{"formula": "Mg3HgSe4", "sg": "P-43m", "xc": "r²SCAN", "optical dielectric constant calculated with r2SCAN": 5.33}
{"formula": "kesterite-type ZnAg2GeS4", "xc": "r²SCAN", "optical dielectric constant calculated with r2SCAN": 6.39}
{"formula": "orthorhombic CuLuSrS3", "sg": "Cmcm, #63", "xc": "r²SCAN", "optical dielectric constant calculated with r2SCAN": 6.05}
{"formula": "Ag2InGaS4", "sg": "I-4", "xc": "r²SCAN", "optical dielectric constant calculated with r2SCAN": 6.38}